Computed values

crystal	space group	system	functional	E_f [eV atom⁻¹]
Cu2ZnGeTe3S	P1	-	DFT-r2SCAN	-0.29
AlRuO4	P21/c	-	DFT-r2SCAN	-1.98
monoclinic VIn3O7	P21/c	-	r2SCAN+U	-1.99
rhombohedral Y6F	R-3	no spin	DFT-r2SCAN	-0.74